Relaxed structures from a DFT study of a Si vacancy near the interface of pseudomorphic Si on Si0.75Ge0.25(001)

They can include metastable forms and reference structures, such as a clean host or a free molecule. Learned potentials proposed many of the starting structures, and made any amorphous part.

A periodic cell (Ge30Si209, charge +1, net moment 1 μB), relaxed in HSE06:
239
Lattice="12.287 0 0 0 12.287 0 0 0 32.6992" pbc="T T T"
Si 7.99 0.603 0.673
Si 11.673 1.868 0.685
Si 3.066 3.056 0.703
Si 6.74 4.322 0.675
Ge 10.436 5.524 0.707
Si 1.847 6.743 0.704
Si 5.521 7.997 0.698
Ge 9.204 9.217 0.707
Ge 0.637 10.401 0.687
Si 4.315 11.667 0.705
Si 2.429 4.892 2.046
Si 6.163 6.162 2.035
Ge 0.014 0.024 2.075
Si 3.697 1.223 2.062
Ge 7.379 2.463 2.064
Si 11.071 3.663 2.089
Si 9.84 7.375 2.107
Si 1.244 8.554 2.097
Si 4.904 9.826 2.073
Si 8.549 11.081 2.071
Si 1.886 0.615 3.444
Si 5.521 1.811 3.437
Si 0.607 4.314 3.436
Ge 4.288 5.546 3.415
Si 7.983 6.77 3.413
Si 3.07 9.22 3.445
Si 6.732 10.449 3.438
Si 9.249 3.056 3.454
Si 11.689 7.965 3.455
Ge 10.401 11.675 3.476
Si 6.145 0.003 4.81
Ge 1.221 2.457 4.84
Ge 4.915 3.658 4.848
Ge 8.613 4.922 4.824
Si 0.005 6.132 4.827
Si 3.645 7.387 4.812
Si 7.363 8.594 4.757
Si 11.075 9.797 4.799
Si 2.492 11.076 4.795
Si 9.809 1.256 4.866
Si 7.959 0.649 6.186
Si 11.64 1.843 6.235
Si 3.058 3.078 6.249
Si 6.771 4.291 6.228
Si 10.48 5.514 6.216
Si 1.84 6.744 6.188
Ge 5.531 7.957 6.168
Ge 9.219 9.162 6.166
Ge 0.626 10.465 6.186
Si 4.302 11.726 6.164
Si 1.22 8.577 7.538
Si -0.001 0.03 7.6
Si 3.69 1.238 7.577
Si 7.371 2.463 7.578
Si 11.06 3.685 7.596
Si 2.452 4.923 7.58
Si 6.138 6.107 7.582
Si 9.812 7.313 7.575
Ge 4.927 9.879 7.556
Ge 8.619 11.079 7.569
Si 1.85 0.639 8.938
Si 5.527 1.875 8.929
Si 9.21 3.06 8.946
Si 0.62 4.307 8.95
Si 4.302 5.495 8.937
Si 7.977 6.709 8.924
Ge 3.033 9.231 8.949
Ge 11.662 7.99 8.951
Si 6.774 10.454 8.951
Si 10.472 11.685 8.973
Ge 6.174 0.031 10.319
Si 9.821 1.226 10.31
Si 1.265 2.478 10.3
Si 4.912 3.68 10.324
Si 8.563 4.889 10.296
Si 0.026 6.133 10.326
Ge 3.693 7.336 10.349
Ge 7.384 8.584 10.319
Si 2.397 11.092 10.315
Si 11.054 9.856 10.353
Si 8.026 0.638 11.724
Ge 11.697 1.816 11.679
Si 3.072 3.086 11.692
Si 6.749 4.298 11.688
Ge 10.414 5.564 11.668
Si 1.825 6.737 11.726
Si 5.55 7.946 11.73
Si 9.222 9.251 11.715
Si 0.612 10.442 11.702
Ge 4.259 11.69 11.696
Si 1.25 8.607 13.047
Si 3.642 1.257 13.074
Si 7.389 2.481 13.056
Ge 11.055 3.698 13.104
Si 2.469 4.912 13.074
Si 6.151 6.119 13.087
Si 9.784 7.411 13.067
Ge 4.926 9.804 13.109
Si 8.61 11.079 13.084
Si 0.011 12.249 13.089
Si 1.844 0.582 14.436
Ge 5.525 1.85 14.447
Si 0.653 4.301 14.439
Si 4.3 5.531 14.445
Si 7.976 6.769 14.448
Ge 11.66 8.025 14.425
Si 10.452 11.671 14.439
Si 9.173 3.11 14.461
Si 3.046 9.193 14.468
Si 6.795 10.457 14.471
Ge 9.811 1.243 15.826
Ge 1.241 2.445 15.829
Si 4.912 3.719 15.835
Si 8.586 4.943 15.825
Ge 0.018 6.134 15.836
Si 3.689 7.366 15.814
Si 7.38 8.606 15.818
Si 11.047 9.868 15.833
Si 2.453 11.046 15.809
Si 6.14 12.265 15.836
Si 7.954 0.603 17.205
Si 11.67 1.859 17.227
Si 3.1 3.085 17.208
Si 6.748 4.324 17.184
Si 10.423 5.524 17.197
Si 1.879 6.771 17.206
Si 5.528 7.997 17.166
Si 9.217 9.219 17.18
Si 0.612 10.459 17.175
Si 4.287 11.664 17.173
Si -0.001 0.001 18.546
Si 3.689 1.222 18.539
Si 7.362 2.469 18.527
Si 6.13 6.165 18.542
Si 9.836 7.379 18.538
Si 1.232 8.616 18.534
Si 4.903 9.828 18.533
Si 8.597 11.051 18.544
Si 11.056 3.708 18.567
Si 2.465 4.926 18.556
Si 1.837 0.613 19.896
Si 5.528 1.847 19.884
Si 9.205 3.072 19.885
Si 0.628 4.332 19.916
Si 4.288 5.545 19.916
Si 7.986 6.766 19.878
Si 11.685 7.996 19.893
Si 3.061 9.224 19.899
Si 6.748 10.443 19.881
Si 10.448 11.671 19.895
Si 6.143 0.003 21.228
Si 9.822 1.229 21.232
Si 1.227 2.466 21.237
Si 4.916 3.691 21.237
Si 8.595 4.918 21.225
Si 7.37 8.603 21.225
Si 0.019 6.192 21.288
Si 3.656 7.399 21.281
Si 11.074 9.826 21.256
Si 2.443 11.048 21.265
Si 7.981 0.614 22.58
Si 11.661 1.865 22.572
Si 3.077 3.062 22.576
Si 6.763 4.297 22.582
Si 10.443 5.527 22.571
Si 5.538 7.978 22.576
Si 9.209 9.229 22.572
Si 0.598 10.469 22.637
Si 4.297 11.681 22.575
Si 1.85 6.777 22.696
Si 12.266 0.029 23.929
Si 3.685 1.226 23.933
Si 7.373 2.455 23.931
Si 11.055 3.696 23.932
Si 2.473 4.897 23.944
Si 6.16 6.141 23.927
Si 9.845 7.382 23.892
Si 4.893 9.819 23.895
Si 8.582 11.057 23.927
Si 1.831 0.623 25.27
Si 5.529 1.837 25.277
Si 9.216 3.067 25.278
Si 0.624 4.279 25.277
Si 4.323 5.504 25.281
Si 8.006 6.755 25.285
Si 11.654 7.965 25.284
Si 3.079 9.187 25.262
Si 6.737 10.436 25.284
Si 10.427 11.688 25.274
Si 9.823 1.232 26.639
Si 1.23 2.45 26.642
Si 4.925 3.671 26.636
Si 8.607 4.908 26.627
Si 0.042 6.136 26.609
Si 3.664 7.342 26.602
Si 7.374 8.596 26.616
Si 11.092 9.848 26.596
Si 2.412 11.037 26.583
Si 6.132 12.28 26.624
Si 7.978 0.609 27.979
Si 11.672 1.841 27.986
Si 3.076 3.067 27.981
Si 6.761 4.291 27.983
Si 10.446 5.536 27.965
Si 1.851 6.753 27.991
Si 5.525 7.987 27.958
Si 9.227 9.201 27.957
Si 0.616 10.44 27.986
Si 4.288 11.645 27.953
Si 0.004 0 29.332
Si 3.675 1.212 29.318
Si 7.368 2.448 29.335
Si 11.069 3.691 29.33
Si 2.463 4.907 29.335
Si 6.128 6.135 29.317
Si 9.833 7.369 29.318
Si 1.234 8.599 29.332
Si 4.91 9.816 29.313
Si 8.613 11.056 29.316
Si 1.845 0.608 30.686
Si 5.52 1.829 30.681
Si 9.213 3.07 30.676
Si 0.624 4.302 30.685
Si 4.296 5.527 30.691
Si 7.972 6.76 30.661
Si 11.673 7.979 30.671
Si 3.083 9.204 30.682
Si 6.759 10.435 30.663
Si 10.449 11.675 30.676
Si 9.837 1.229 32.035
Si 1.233 2.455 32.035
Si 4.899 3.677 32.038
Si 8.571 4.911 32.011
Si 0.02 6.151 32.029
Si 7.342 8.591 32.017
Si 11.056 9.822 32.004
Si 2.499 11.057 32.023
Si 6.147 12.275 32.03
Si 3.685 7.367 32.051

A periodic cell (Ge30Si209), relaxed in HSE06:
239
Lattice="12.287 0 0 0 12.287 0 0 0 32.6992" pbc="T T T"
Si 7.997 0.613 0.641
Si 6.732 4.319 0.643
Si 11.677 1.874 0.664
Si 3.059 3.058 0.683
Ge 10.439 5.529 0.689
Si 1.845 6.747 0.689
Si 5.519 7.997 0.675
Ge 9.205 9.223 0.683
Ge 0.637 10.404 0.671
Si 4.31 11.67 0.689
Si 3.692 1.226 2.048
Ge 7.377 2.466 2.042
Si 2.426 4.893 2.031
Si 6.16 6.159 2.013
Si 8.551 11.089 2.047
Ge 0.015 0.029 2.059
Si 11.072 3.667 2.074
Si 9.84 7.38 2.09
Si 1.243 8.557 2.084
Si 4.903 9.827 2.056
Si 1.884 0.617 3.435
Si 5.521 1.812 3.422
Si 9.247 3.058 3.438
Si 0.607 4.316 3.427
Ge 4.288 5.546 3.401
Si 7.981 6.77 3.395
Si 11.687 7.967 3.445
Si 3.07 9.221 3.434
Si 6.734 10.453 3.42
Ge 10.4 11.678 3.462
Si 7.362 8.596 4.743
Si 6.145 0.004 4.799
Ge 1.221 2.458 4.834
Ge 4.916 3.658 4.838
Ge 8.612 4.924 4.813
Si 0.004 6.134 4.821
Si 3.645 7.387 4.803
Si 11.074 9.8 4.79
Si 2.492 11.077 4.787
Si 9.807 1.258 4.856
Si 7.958 0.649 6.181
Si 11.638 1.844 6.231
Si 3.06 3.078 6.245
Si 6.771 4.292 6.223
Si 10.479 5.515 6.212
Si 1.84 6.744 6.184
Ge 5.532 7.958 6.162
Ge 9.218 9.162 6.159
Ge 0.626 10.465 6.181
Si 4.303 11.726 6.159
Si 1.22 8.577 7.537
Si 12.285 0.03 7.6
Si 3.691 1.238 7.576
Si 7.371 2.463 7.576
Si 11.058 3.685 7.596
Si 2.453 4.923 7.58
Si 6.139 6.108 7.581
Si 9.811 7.313 7.575
Ge 4.928 9.878 7.555
Ge 8.617 11.078 7.569
Si 1.85 0.637 8.94
Si 5.528 1.873 8.933
Si 9.209 3.059 8.95
Si 4.303 5.493 8.94
Si 7.978 6.709 8.929
Si 0.62 4.306 8.952
Ge 11.661 7.989 8.955
Ge 3.034 9.229 8.952
Si 6.773 10.451 8.957
Si 10.471 11.684 8.977
Ge 6.175 0.029 10.328
Si 9.82 1.224 10.317
Si 1.266 2.477 10.304
Si 4.914 3.679 10.331
Si 8.563 4.888 10.305
Si 0.026 6.132 10.332
Ge 7.383 8.582 10.332
Si 2.397 11.09 10.321
Ge 3.694 7.334 10.357
Si 11.053 9.855 10.361
Si 8.026 0.637 11.738
Ge 11.698 1.815 11.687
Si 3.074 3.082 11.701
Si 6.75 4.295 11.702
Ge 10.414 5.563 11.68
Si 1.826 6.733 11.736
Si 5.549 7.939 11.747
Si 9.223 9.253 11.731
Si 0.612 10.44 11.711
Ge 4.259 11.685 11.708
Si 3.641 1.252 13.088
Si 7.391 2.478 13.075
Ge 11.059 3.695 13.117
Si 2.47 4.907 13.087
Si 6.149 6.11 13.11
Si 9.784 7.409 13.084
Si 1.251 8.604 13.058
Ge 4.927 9.8 13.127
Si 8.612 11.081 13.106
Si 0.011 12.248 13.101
Ge 11.663 8.023 14.443
Si 1.841 0.578 14.452
Ge 5.522 1.845 14.466
Si 9.181 3.106 14.479
Si 0.658 4.296 14.457
Si 4.295 5.516 14.473
Si 7.977 6.766 14.47
Si 3.044 9.187 14.486
Si 6.796 10.454 14.494
Si 10.457 11.676 14.464
Si 8.594 4.936 15.844
Si 3.687 7.359 15.835
Si 7.381 8.603 15.845
Si 2.448 11.042 15.826
Ge 9.826 1.251 15.861
Ge 1.242 2.439 15.853
Si 4.899 3.699 15.872
Ge 0.026 6.13 15.854
Si 11.052 9.867 15.854
Si 6.137 12.264 15.859
Si 7.958 0.603 17.222
Si 6.752 4.313 17.195
Si 10.434 5.519 17.218
Si 1.881 6.765 17.235
Si 5.521 7.995 17.191
Si 9.226 9.212 17.206
Si 0.613 10.454 17.204
Si 4.277 11.66 17.195
Si 11.686 1.873 17.278
Si 3.085 3.056 17.262
Si 7.364 2.465 18.548
Si 6.143 6.154 18.549
Si 3.66 1.176 18.606
Si 11.085 3.736 18.626
Si 2.467 4.92 18.59
Si 9.861 7.371 18.563
Si 1.234 8.611 18.569
Si 4.88 9.83 18.557
Si 8.594 11.049 18.56
Si -0.001 12.281 18.583
Si 5.526 1.831 19.902
Si 9.211 3.081 19.904
Si 4.312 5.527 19.922
Si 8.002 6.758 19.878
Si 11.697 7.995 19.944
Si 3.053 9.212 19.95
Si 6.734 10.444 19.881
Si 10.437 11.674 19.916
Si 1.807 0.537 20.004
Si 0.654 4.386 20.01
Si 9.807 1.232 21.246
Si 4.935 3.68 21.248
Si 8.63 4.933 21.245
Si 7.369 8.6 21.197
Si 6.112 12.27 21.247
Si 1.228 2.459 21.27
Si 3.712 7.375 21.28
Si 11.031 9.828 21.278
Si 0.119 6.289 21.434
Si 2.343 10.923 21.433
Si 7.96 0.608 22.589
Si 11.652 1.847 22.589
Si 3.089 3.072 22.591
Si 6.784 4.302 22.589
Si 10.476 5.569 22.604
Si 5.58 7.975 22.559
Si 9.161 9.226 22.557
Si 4.269 11.637 22.608
Si 2.031 6.98 22.889
Si 0.426 10.23 22.883
Si 3.676 1.216 23.938
Si 7.373 2.455 23.936
Si 11.066 3.703 23.937
Si 6.169 6.141 23.93
Si 9.822 7.423 23.91
Si 4.92 9.779 23.91
Si 8.573 11.059 23.932
Si 2.514 4.924 23.951
Si 12.227 12.282 23.951
Si 11.742 8.278 24.987
Si 2.996 8.924 24.98
Si 1.816 0.585 25.258
Si 5.53 1.818 25.276
Si 9.213 3.094 25.277
Si 0.637 4.335 25.258
Si 4.358 5.473 25.302
Si 8.002 6.775 25.28
Si 6.741 10.423 25.281
Si 10.384 11.729 25.305
Si 0.054 6.318 26.436
Si 2.399 10.886 26.43
Si 9.795 1.27 26.648
Si 1.228 2.461 26.609
Si 4.948 3.644 26.642
Si 8.614 4.937 26.618
Si 3.706 7.335 26.578
Si 7.373 8.599 26.626
Si 11.036 9.869 26.585
Si 6.124 12.26 26.617
Si 10.5 5.614 27.868
Si 1.846 6.775 27.915
Si 5.526 7.982 27.949
Si 0.614 10.432 27.915
Si 4.237 11.585 27.867
Si 7.957 0.616 27.979
Si 11.674 1.861 27.964
Si 3.073 3.059 27.96
Si 6.778 4.295 27.98
Si 9.216 9.219 27.957
Si 3.661 1.174 29.261
Si 7.365 2.454 29.332
Si 11.081 3.746 29.267
Si 2.447 4.923 29.283
Si 6.129 6.139 29.306
Si 9.836 7.378 29.293
Si 1.232 8.604 29.288
Si 4.903 9.816 29.289
Si 8.603 11.063 29.311
Si 0.017 12.285 29.283
Si 5.501 1.817 30.645
Si 9.23 3.094 30.636
Si 7.98 6.76 30.641
Si 11.679 7.986 30.642
Si 6.746 10.444 30.646
Si 10.46 11.68 30.643
Si 1.842 0.606 30.657
Si 0.624 4.315 30.654
Si 4.281 5.532 30.656
Si 3.074 9.206 30.654
Si 9.851 1.244 31.998
Si 1.231 2.461 32.004
Si 4.882 3.673 32.002
Si 8.573 4.915 31.992
Si 0.021 6.159 32.007
Si 3.678 7.37 32.026
Si 7.34 8.594 31.994
Si 11.06 9.828 31.979
Si 2.496 11.058 32.001
Si 6.141 12.28 32.014

A periodic cell (Ge30Si209, charge -1, net moment 1 μB), relaxed in HSE06:
239
Lattice="12.287 0 0 0 12.287 0 0 0 32.6992" pbc="T T T"
Si 6.719 4.299 0.647
Si 7.979 0.585 0.651
Si 11.665 1.854 0.667
Si 3.051 3.039 0.683
Ge 10.424 5.511 0.686
Si 1.832 6.73 0.687
Si 5.503 7.981 0.679
Ge 9.189 9.205 0.682
Ge 0.623 10.387 0.669
Si 4.295 11.653 0.692
Ge 7.369 2.449 2.045
Si 2.417 4.878 2.029
Si 6.149 6.144 2.014
Ge 0.007 0.012 2.061
Si 3.684 1.211 2.051
Si 11.062 3.652 2.073
Si 9.829 7.365 2.089
Si 1.232 8.542 2.084
Si 4.891 9.812 2.059
Si 8.538 11.068 2.055
Si 1.875 0.606 3.438
Si 5.512 1.801 3.425
Si 9.24 3.046 3.439
Si 0.598 4.305 3.425
Ge 4.277 5.536 3.402
Si 7.971 6.759 3.396
Si 11.677 7.957 3.444
Si 3.058 9.21 3.436
Si 6.721 10.439 3.427
Ge 10.39 11.667 3.463
Si 7.355 8.585 4.747
Ge 1.215 2.451 4.835
Ge 4.91 3.651 4.84
Ge 8.606 4.915 4.814
Si 12.285 6.126 4.82
Si 3.638 7.378 4.804
Si 11.068 9.791 4.791
Si 2.486 11.069 4.79
Si 6.138 12.282 4.802
Si 9.803 1.25 4.858
Si 7.953 0.646 6.183
Si 11.633 1.84 6.233
Si 3.054 3.075 6.247
Si 6.765 4.288 6.224
Si 10.474 5.511 6.212
Si 1.833 6.74 6.185
Ge 5.525 7.953 6.164
Ge 9.212 9.158 6.16
Ge 0.619 10.461 6.183
Si 4.296 11.722 6.162
Si 1.218 8.576 7.539
Si 12.283 0.03 7.601
Si 3.688 1.237 7.578
Si 7.369 2.462 7.578
Si 11.056 3.684 7.597
Si 2.45 4.922 7.581
Si 6.136 6.106 7.583
Si 9.809 7.312 7.575
Ge 4.926 9.877 7.557
Ge 8.616 11.077 7.569
Si 1.848 0.641 8.943
Si 5.526 1.876 8.934
Si 4.301 5.497 8.942
Si 7.976 6.713 8.929
Si 9.207 3.063 8.951
Si 0.617 4.309 8.953
Ge 11.659 7.993 8.956
Ge 3.031 9.233 8.954
Si 6.772 10.457 8.957
Si 10.47 11.688 8.979
Ge 6.176 0.036 10.33
Si 9.822 1.231 10.319
Si 1.266 2.483 10.306
Si 4.914 3.685 10.332
Si 8.565 4.894 10.304
Si 0.028 6.138 10.333
Ge 7.388 8.59 10.331
Si 2.399 11.097 10.324
Ge 3.697 7.34 10.358
Si 11.056 9.861 10.363
Si 8.028 0.648 11.74
Ge 11.699 1.825 11.691
Si 3.074 3.093 11.702
Si 6.752 4.306 11.701
Ge 10.416 5.573 11.681
Si 1.827 6.744 11.737
Si 5.554 7.953 11.744
Si 9.227 9.263 11.732
Si 0.614 10.45 11.715
Ge 4.261 11.696 11.711
Si 3.645 1.267 13.09
Si 7.395 2.493 13.075
Ge 11.062 3.709 13.12
Si 2.475 4.921 13.087
Si 6.158 6.128 13.105
Si 9.792 7.422 13.085
Si 1.256 8.616 13.062
Ge 4.934 9.813 13.129
Si 8.62 11.095 13.107
Si 0.016 12.26 13.106
Ge 11.669 8.039 14.447
Si 1.847 0.596 14.457
Ge 5.526 1.866 14.466
Si 9.182 3.125 14.482
Si 0.662 4.314 14.458
Si 4.304 5.543 14.463
Si 7.986 6.782 14.469
Si 3.051 9.205 14.488
Si 6.805 10.469 14.495
Si 10.463 11.693 14.47
Si 3.698 7.379 15.836
Si 7.395 8.619 15.845
Si 2.459 11.06 15.831
Ge 9.832 1.274 15.865
Ge 1.25 2.463 15.855
Si 4.914 3.735 15.86
Si 8.603 4.958 15.85
Ge 0.035 6.149 15.859
Si 11.061 9.884 15.858
Si 6.147 12.283 15.855
Si 7.963 0.624 17.224
Si 3.103 3.105 17.243
Si 6.759 4.34 17.201
Si 10.444 5.543 17.227
Si 1.891 6.791 17.239
Si 5.537 8.014 17.19
Si 9.236 9.231 17.211
Si 0.623 10.477 17.207
Si 4.294 11.681 17.194
Si 11.691 1.902 17.28
Si 0.008 0.025 18.577
Si 3.688 1.234 18.567
Si 7.375 2.49 18.55
Si 11.098 3.765 18.639
Si 2.474 4.95 18.597
Si 6.148 6.179 18.562
Si 9.877 7.394 18.576
Si 1.247 8.636 18.575
Si 4.904 9.846 18.557
Si 8.607 11.073 18.56
Si 1.845 0.618 19.94
Si 5.536 1.858 19.902
Si 9.22 3.1 19.909
Si 4.31 5.564 19.938
Si 8.015 6.776 19.888
Si 3.074 9.25 19.942
Si 6.759 10.455 19.892
Si 10.45 11.685 19.917
Si 0.662 4.434 20.031
Si 11.71 8.032 19.959
Si 6.134 0.005 21.245
Si 9.823 1.248 21.244
Si 7.414 8.618 21.223
Si 1.233 2.493 21.262
Si 4.932 3.702 21.255
Si 8.637 4.948 21.255
Si 3.705 7.412 21.304
Si 11.099 9.878 21.298
Si 2.381 11.041 21.331
Si 0.129 6.338 21.47
Si 7.98 0.613 22.588
Si 11.661 1.868 22.59
Si 3.082 3.094 22.601
Si 6.786 4.309 22.595
Si 10.476 5.588 22.622
Si 5.598 7.988 22.56
Si 9.23 9.227 22.583
Si 4.283 11.66 22.583
Si 0.601 10.31 22.779
Si 2.03 7.054 22.961
Si 3.671 1.221 23.933
Si 7.372 2.452 23.936
Si 11.06 3.71 23.937
Si 6.148 6.138 23.939
Si 4.884 9.78 23.897
Si 8.576 11.05 23.931
Si 12.248 12.279 23.893
Si 2.486 4.944 23.965
Si 9.83 7.408 23.967
Si 2.913 8.881 24.894
Si 11.762 8.082 25.121
Si 1.808 0.566 25.244
Si 5.526 1.808 25.273
Si 9.216 3.069 25.28
Si 0.624 4.306 25.282
Si 4.338 5.46 25.308
Si 7.984 6.751 25.283
Si 6.722 10.406 25.265
Si 10.422 11.672 25.277
Si 2.369 10.845 26.392
Si 12.272 6.207 26.545
Si 9.805 1.217 26.626
Si 1.218 2.425 26.608
Si 4.932 3.627 26.643
Si 8.595 4.906 26.628
Si 3.658 7.331 26.552
Si 7.35 8.581 26.623
Si 11.03 9.79 26.577
Si 6.112 12.239 26.609
Si 4.21 11.554 27.842
Si 10.457 5.532 27.937
Si 1.826 6.735 27.928
Si 5.488 7.963 27.93
Si 0.594 10.397 27.903
Si 7.954 0.587 27.965
Si 11.661 1.827 27.966
Si 3.058 3.034 27.961
Si 6.759 4.27 27.983
Si 9.199 9.201 27.955
Si 3.646 1.142 29.25
Si 7.354 2.422 29.327
Si 11.049 3.681 29.307
Si 2.439 4.895 29.294
Si 6.107 6.123 29.297
Si 9.811 7.354 29.299
Si 1.218 8.578 29.286
Si 4.883 9.797 29.279
Si 8.583 11.037 29.313
Si 0.004 12.249 29.278
Si 5.487 1.787 30.638
Si 7.955 6.742 30.642
Si 11.661 7.963 30.64
Si 6.724 10.425 30.643
Si 10.444 11.655 30.642
Si 1.828 0.58 30.652
Si 9.203 3.048 30.662
Si 0.609 4.285 30.659
Si 4.272 5.507 30.662
Si 3.059 9.185 30.651
Si 9.833 1.206 32.014
Si 1.221 2.435 32.007
Si 4.875 3.647 32.001
Si 8.555 4.894 31.992
Si 0.008 6.137 32.005
Si 3.666 7.351 32.026
Si 7.321 8.576 31.995
Si 11.046 9.806 31.978
Si 2.484 11.037 32
Si 6.124 12.258 32.016

A periodic cell (Ge30Si209, charge -2), relaxed in HSE06:
239
Lattice="12.287 0 0 0 12.287 0 0 0 32.6992" pbc="T T T"
Si 6.704 4.304 0.649
Si 7.949 0.585 0.654
Si 11.644 1.859 0.668
Si 3.04 3.049 0.684
Ge 10.395 5.518 0.671
Si 1.815 6.738 0.68
Si 5.486 7.989 0.677
Ge 9.165 9.207 0.674
Ge 0.607 10.392 0.662
Si 4.278 11.659 0.69
Si 3.673 1.218 2.05
Ge 7.355 2.453 2.046
Si 2.406 4.889 2.026
Si 6.137 6.152 2.012
Ge 12.281 0.016 2.058
Si 11.044 3.662 2.066
Si 9.813 7.369 2.082
Si 1.22 8.549 2.079
Si 4.88 9.82 2.059
Si 8.522 11.068 2.053
Si 1.865 0.609 3.434
Si 5.501 1.805 3.427
Si 9.23 3.047 3.438
Si 0.585 4.311 3.418
Ge 4.268 5.542 3.401
Si 7.962 6.762 3.394
Si 11.665 7.959 3.437
Si 3.048 9.214 3.433
Si 6.711 10.441 3.429
Ge 10.38 11.667 3.46
Si 7.35 8.587 4.747
Si 6.135 -0.001 4.802
Ge 1.209 2.457 4.83
Ge 4.904 3.656 4.839
Ge 8.602 4.918 4.812
Si 12.28 6.13 4.816
Si 3.633 7.384 4.804
Si 11.063 9.793 4.788
Si 2.481 11.074 4.787
Si 9.799 1.251 4.856
Si 7.953 0.646 6.182
Si 11.633 1.84 6.23
Si 3.05 3.076 6.245
Si 6.763 4.289 6.223
Si 10.473 5.51 6.21
Si 1.83 6.741 6.183
Ge 5.522 7.953 6.165
Ge 9.21 9.157 6.159
Ge 0.617 10.461 6.18
Si 4.295 11.723 6.161
Si 1.221 8.577 7.537
Si 0.001 0.03 7.599
Si 3.692 1.239 7.577
Si 7.373 2.463 7.577
Si 11.062 3.684 7.596
Si 2.453 4.923 7.58
Si 6.139 6.106 7.583
Si 9.813 7.311 7.574
Ge 4.93 9.879 7.556
Ge 8.621 11.078 7.567
Si 1.856 0.638 8.942
Si 5.532 1.875 8.934
Si 9.215 3.06 8.95
Si 4.306 5.495 8.942
Si 7.982 6.71 8.928
Si 0.625 4.306 8.955
Ge 11.666 7.989 8.955
Ge 3.038 9.231 8.954
Si 6.779 10.456 8.956
Si 10.478 11.686 8.977
Ge 6.189 0.035 10.33
Si 9.836 1.229 10.317
Si 1.281 2.479 10.309
Si 4.926 3.684 10.334
Si 8.577 4.892 10.304
Si 0.04 6.135 10.334
Ge 7.4 8.589 10.328
Si 2.412 11.095 10.325
Ge 3.709 7.34 10.36
Si 11.069 9.859 10.361
Si 8.045 0.644 11.738
Ge 11.716 1.818 11.692
Si 3.092 3.087 11.707
Si 6.766 4.303 11.701
Ge 10.431 5.566 11.681
Si 1.842 6.739 11.739
Si 5.57 7.952 11.744
Si 9.242 9.257 11.728
Si 0.63 10.443 11.715
Ge 4.277 11.692 11.713
Si 3.672 1.261 13.097
Si 7.417 2.489 13.073
Ge 11.084 3.702 13.12
Si 2.495 4.918 13.09
Si 6.18 6.129 13.103
Si 9.813 7.418 13.082
Si 1.276 8.612 13.064
Ge 4.956 9.811 13.133
Si 8.64 11.088 13.103
Si 0.037 12.252 13.107
Ge 11.689 8.031 14.448
Si 1.872 0.585 14.459
Ge 5.561 1.854 14.474
Si 9.206 3.117 14.481
Si 0.682 4.307 14.461
Si 4.33 5.541 14.461
Si 8.011 6.779 14.469
Si 3.075 9.198 14.491
Si 6.832 10.464 14.498
Si 10.483 11.681 14.466
Si 8.636 4.955 15.846
Si 3.728 7.375 15.84
Si 7.427 8.616 15.848
Si 2.492 11.053 15.836
Ge 9.851 1.258 15.858
Ge 1.274 2.45 15.853
Si 4.951 3.734 15.852
Ge 0.058 6.143 15.864
Si 11.086 9.876 15.86
Si 6.191 12.273 15.873
Si 3.139 3.099 17.223
Si 6.8 4.332 17.196
Si 10.468 5.541 17.236
Si 1.919 6.783 17.238
Si 5.574 8.005 17.192
Si 9.267 9.225 17.222
Si 0.652 10.466 17.207
Si 4.334 11.67 17.201
Si 8.011 0.605 17.256
Si 11.705 1.88 17.267
Si 0.037 0.014 18.573
Si 3.734 1.241 18.551
Si 7.411 2.488 18.558
Si 11.114 3.739 18.62
Si 2.506 4.932 18.581
Si 6.192 6.166 18.557
Si 9.902 7.396 18.594
Si 1.283 8.629 18.577
Si 4.956 9.835 18.566
Si 8.674 11.053 18.609
Si 1.883 0.637 19.898
Si 5.573 1.858 19.906
Si 9.252 3.095 19.925
Si 4.349 5.548 19.911
Si 8.038 6.778 19.912
Si 3.119 9.238 19.937
Si 6.809 10.444 19.923
Si 0.678 4.389 19.987
Si 11.752 8.016 19.969
Si 10.539 11.648 19.983
Si 6.179 0.012 21.252
Si 9.862 1.238 21.259
Si 1.26 2.478 21.251
Si 4.952 3.698 21.257
Si 8.661 4.948 21.279
Si 3.74 7.374 21.273
Si 7.448 8.61 21.28
Si 2.483 11.098 21.267
Si 0.148 6.26 21.404
Si 11.236 9.834 21.4
Si 8.014 0.612 22.599
Si 11.693 1.866 22.599
Si 3.099 3.071 22.599
Si 6.795 4.322 22.607
Si 10.515 5.59 22.633
Si 5.576 8.021 22.594
Si 9.302 9.221 22.63
Si 4.34 11.658 22.586
Si 2.007 6.964 22.836
Si 0.852 10.38 22.828
Si 12.279 0.006 23.923
Si 3.67 1.204 23.93
Si 7.375 2.454 23.94
Si 11.08 3.708 23.949
Si 2.496 4.925 23.929
Si 6.173 6.167 23.949
Si 4.636 9.732 23.929
Si 9.991 7.433 24.02
Si 8.545 11.032 23.951
Si 2.157 8.911 24.607
Si 6.6 10.381 25.207
Si 1.806 0.612 25.293
Si 5.512 1.823 25.271
Si 9.218 3.072 25.283
Si 0.633 4.332 25.292
Si 4.312 5.524 25.299
Si 8.048 6.781 25.277
Si 11.954 8.087 25.295
Si 10.418 11.65 25.279
Si 3.456 7.441 26.387
Si 2.301 10.861 26.384
Si 9.799 1.209 26.623
Si 1.205 2.466 26.624
Si 4.899 3.663 26.621
Si 8.577 4.91 26.628
Si 12.251 6.164 26.64
Si 7.293 8.593 26.595
Si 11.015 9.797 26.634
Si 6.075 12.228 26.588
Si 5.357 7.977 27.817
Si 4.157 11.563 27.821
Si 7.924 0.584 27.943
Si 9.142 9.209 27.948
Si 0.57 10.449 27.947
Si 11.644 1.837 27.973
Si 3.048 3.056 27.971
Si 6.724 4.285 27.966
Si 10.413 5.513 27.972
Si 1.828 6.729 27.952
Si 3.628 1.15 29.243
Si 6.043 6.161 29.238
Si 4.848 9.798 29.239
Si 7.326 2.428 29.307
Si 11.021 3.673 29.329
Si 2.431 4.902 29.318
Si 9.771 7.364 29.297
Si 1.194 8.589 29.283
Si 8.553 11.047 29.311
Si 12.259 12.276 29.315
Si 5.465 1.795 30.63
Si 7.899 6.756 30.611
Si 11.634 7.974 30.632
Si 3.04 9.193 30.64
Si 6.685 10.426 30.622
Si 1.813 0.6 30.66
Si 9.168 3.045 30.664
Si 0.591 4.289 30.667
Si 4.263 5.517 30.665
Si 10.407 11.67 30.653
Si 9.799 1.214 32.027
Si 1.206 2.446 32.018
Si 4.866 3.655 32
Si 8.517 4.907 31.971
Si 12.271 6.148 31.999
Si 3.65 7.363 32.021
Si 7.293 8.585 31.982
Si 11.022 9.814 31.975
Si 2.469 11.045 31.995
Si 6.101 12.261 32.004
